| compound | symmetry | system | theory | remark | result |
|---|---|---|---|---|---|
| Zr2IClBr4 | Pm, No. 6 | - | vdW-DF-cx | - | density of states N(E) averaged over approximately E_F ± 0.4 eV 0.587 states/eV per atom; largest normal-mode wavenumber at the simulation cell's Brillouin-zone center 306.4 cm⁻¹ |
| Rb2SnCl4Br2 | I4/mmm | - | DFT-PBEsol | - | ε(0) 8.9 |
| wurtzite GeC | P6_3mc, No. 186 | - | DFT-PBEsol | - | ΔE relative to R3m 2.86 meV atom⁻¹ |
| Ba2CdO3 | Immm, No. 71 | - | MACE-MPA-0 (machine-learned potential) | - | atomic volume 19.0 Å^3/atom |
| KLi2PS4 | I-42m | - | DFT-PBEsol | - | computed band-gap energy 2.23 eV |
| SrPb5Te6 | C2/m | - | DFT-r2SCAN | - | softest optical mode frequency at q = 0 (negative if unstable) 25.60 cm⁻¹; direction-averaged optical dielectric constant 16.58; static refractive index n(0) averaged over directions 4.072 |
| Cu2TeCl6 | R-3, No. 148 | - | RPA@r2SCAN | - | formation energy -0.59 eV atom⁻¹ |
| SrPbHf2O6 | Imm2 | - | DFT-PBEsol | - | Debye temperature derived from elastic moduli 416.2 K; hole effective mass (harmonic mean over directions) 1.775 m₀ |
| PdCo2Sn4 | R-3m, No. 166 | - | BEEF-vdW | - | density of states N(E) averaged over approximately E_F ± 0.2 eV 0.645 states/eV per atom |
| WAg5 | R32, No. 155 | - | AM05 | - | density of states N(E) averaged over approximately E_F ± 0.2 eV 0.991 states/eV per atom |
| Y2LuAlO6 | R-3, No. 148 | +1% biaxial strain in the (10-10) plane | DFT-r2SCAN | without LO-TO splitting | ω_max(Γ) 683 cm⁻¹ |
| ZrMo3C2N2 | Pmmm | - | DFT (LDA) | - | density of states N(E) averaged over approximately E_F ± 0.2 eV 0.667 states/eV per atom |